## dimerized Si(100) (2×1) with a monolayer of H, one on each dimer atom, S atom (in ClOS; bonded to O and Cl) of reacted SOCl2 (split into ClOS (on Si) and Cl (on Si)), surface coverage 0.85 nm⁻²
HSE06 ΔSCF on r²SCAN+rVV10 geometries results
remark: its lab check passed, but had no case like this; other products may be lower; less sure, as electrons probably drifted into a level that the hole pulls down
S 2p3/2 core-level binding energy (CLBE, from the surface's pre-adsorption vacuum level, aligned to one measured peak): 169.51 eV

## pristine ruthenium (0001) substrate, S atom (bonded to 2 C, and to Ru of the surface) of intact adsorbed thiophene, surface coverage 0.99 nm⁻²
r²SCAN ΔSCF on r²SCAN+rVV10 geometries results
remark: its lab check passed, but had no case like this; at best metastable, as a reacted form is lower
E_B(S 2p3/2) (E_F = 0, calibrated to one experimental line): 163.39 eV

## bare monoclinic HfO2(001), S atom (bonded to H and C, and to Hf of the surface; donating an H bond to O) of intact adsorbed EtSH, coverage 0.95 per nm²
PBEsol ΔSCF on r²SCAN+rVV10 geometries results
remark: its lab check passed, but had no case like this; the surface is metastable, as it has a lower form; at best metastable, as a reacted form is lower
S 2p3/2 core-level binding energy (CLBE, from the surface's pre-adsorption vacuum level, aligned to one measured peak): 169.09 eV

## SiO2(101) (α-cristobalite, single SiOH: 4.9 nm⁻²), S atom (in Cl3HMoS; bonded to H and Mo) of the adsorbed product of the step O-MoCl4* + H2S → O-MoCl3(SH)* + HCl (earlier: MoCl5 binds at O-H and loses Cl as HCl), surface coverage 0.61 nm⁻²
r²SCAN ΔSCF on r²SCAN+rVV10 geometries results
remark: its lab check passed, but had no case like this; the product may have lower forms
S 2p3/2 core-level binding energy (CLBE, from the surface's pre-adsorption vacuum level, aligned to one measured peak): 169.02 eV